Calculated properties

According to r2SCAN+rVV10, BiSc2 (P4/nmm, #129) has a bulk modulus B0 of 71 GPa.